Simulation summary

BaPTe3 (space group #14)
functional: PBEsol, on the structure from r2SCAN+rVV10
electronic permittivity in PBEsol: 9.93